Computed values

MgCdZn₂S₄ (#156) was studied in DFT-PBEsol, where its calculated band gap equals 1.63 eV.